Y₅Rh₂Zn intermetallic [#140] / DFT (r2SCAN) / ħω_p 2.31 eV / root mean square (RMS) electron velocity on the Fermi surface 2.76 ×10⁵ m/s / ρ0 × λ 27.9 ×10⁻¹⁶ Ω m² / minimum plasma frequency 2.28 eV / ωp,max 2.32 eV / ρλ along the most favorable axis 27.2 ×10⁻¹⁶ Ω m²
Co₂SbTe [#187] / DFT (r2SCAN) / magnetic moment 0.67 μB per atom
Ba₄AgBi₈ intermetallic [#25] / r2SCAN+rVV10 / atomic volume 35.2 Å³ per atom
K2Cu2Cl7 [P-1] / r2SCAN+rVV10 / ΔE to next VB (same spin) 0.01 eV
Sr4CaSe5 [I4/mmm] / r2SCAN+rVV10 / average QTAIM atomic volume of Sr 19.2 Å3 / average QTAIM atomic volume of Ca 14.8 Å3 / average QTAIM atomic volume of Se 40.7 Å3
Na₃HgF₆ (sodium mercury fluoride) [#146] / DFT (r2SCAN) / atomic volume 14.3 Å³ per atom
KLiF₂ (potassium lithium fluoride) [#129] / hybrid DFT (HSE06) / calculated direct gap Eg^dir 9.14 eV / calculated band-gap energy (incl. SOC) 8.90 eV
Ag2ZnO4 [I41/a] / DFT (r2SCAN) / CBM effective mass 2.00 m0
LaCoSi [P4/nmm] / r2SCAN+rVV10 / dNN(Co–Si) 2.33 angstrom / dNN(La–Co) 3.02 angstrom
Tl₃Tm₃US₈ (thallium thulium uranium sulfide) [#166] / r2SCAN+rVV10 / atomic volume 26.8 Å³ per atom
C₂InO₆Rb [#148] / r2SCAN shifted to the HSE06 gap / ordinary-ray index of refraction at a wavelength of 589 nm 1.68 / c-axis refractive index at 589 nm 1.51
Br₆GeSmTl [#149] / hybrid DFT (HSE06) (remark: 4f levels left out) / calculated band gap 3.88 eV
Y3Ru [Pnma] / DFT (r2SCAN) / C44 22.6 GPa / C55 36.8 GPa / C66 31.8 GPa
AsMnNdO [#129] / DFT (r2SCAN) (remark: 4f levels left out) / energy above the convex hull 0.0 meV per atom / mass density 6.50 g/cc / non-4f contribution to the total magnetic moment 0.00 μB per formula unit
NbVP (niobium vanadium phosphide) [#62] / DFT (r2SCAN) (remark: metallic, and in good metals electrons carry most of the heat) / electronic heat conductivity λe at 300 K by the Wiedemann–Franz–Lorenz law 20 W m-1 K-1 / bulk/shear modulus ratio 1.89 / P-wave velocity VP 7.46 km/s / sound velocity vT (shear mode) 4.15 km/s / average acoustic velocity 4.62 km/s / Debye temperature θD 572 K / amorphous limit of the lattice thermal conductivity 1.5 W m-1 K-1
Li4Ca3Sn2N6 [C2/m] / hybrid DFT (HSE06) / calculated direct gap Eg^dir 2.46 eV / calculated band-gap energy (incl. SOC) 2.47 eV / calculated lowest direct bandgap including spin-orbit interaction 2.47 eV
YFe₂AlC (yttrium iron aluminum carbide) [#63] / DFT (r2SCAN) / principal EFG component Vzz at the Y site 4.53 ×10²¹ V/m² / Y quadrupolar asymmetry parameter ηQ 0.00 / principal EFG component Vzz at the Fe site 3.52 ×10²¹ V/m² / Fe quadrupolar asymmetry parameter ηQ 0.78 / principal EFG component Vzz at the Al site -2.29 ×10²¹ V/m² / Al quadrupolar asymmetry parameter ηQ 0.83
TiRu₃O₈ (titanium ruthenium oxide) [#71] / DFT (r2SCAN) / magnetic moment 0.00 μB per atom
O₆TeU [#14] / DFT (r2SCAN) / principal EFG component Vzz at the U site -8.21 ×10²¹ V/m² / U quadrupolar asymmetry parameter ηQ 0.25 / principal EFG component Vzz at the Te site 0.47 ×10²¹ V/m² / Te quadrupolar asymmetry parameter ηQ 0.96
Sc₃MnCo₈ intermetallic [#160] / DFT (r2SCAN) / Sc 3d contribution to N(EF) in states per eV per Sc atom 0.44 / Mn 3d contribution to N(EF) in states per eV per Mn atom 0.30 / Co 3d contribution to N(EF) in states per eV per Co atom 1.23
Na₂AgScF₆ (sodium silver scandium fluoride) [#146] / hybrid DFT (HSE06) / calculated direct gap Eg^dir 5.36 eV / calculated band-gap energy (incl. SOC) 5.14 eV
Cs2Li3Br5 [C2/m] / r2SCAN+rVV10 / energy above the convex hull 7 meV per atom / cohesive energy 3.24 eV atom⁻¹ / mass density 3.75 g/cc
V3O4F2 [Pc] / r2SCAN+U / atomic volume 10.6 Å³ per atom
CoNiGa2 [P4/mmm] / DFT (r2SCAN) / volume scaling exponent of the magnetic moment 1.32 / bulk modulus (K) 175 GPa